[rev-vdW-DF2] CHCCCH adsorbed on Mo(110) (remark: this method missed its lab check): adsorption energy (negative if bound) = -5.81 eV, formation energy (against CH4(g) and H2(g)) = 3.05 eV